- B12C2Si in Cm: r2SCAN meta-GGA mean atomic volume 8 A^3/atom
- Ca8Ge15O40Os in Pm: r2SCANh mean atomic volume 11 A^3/atom
- Li11Mg6Al15As4Se8S20 in P-42m: r2SCAN meta-GGA mean atomic volume 22 A^3/atom
- SrMgTe2 in P-3m1: r2SCAN+rVV10 mean atomic volume 31 A^3/atom